Computed values

1. MoSSe (Cm), 2D form, 3-layer-thick film: vdW-DF computed direct gap Eg,dir 1.406 eV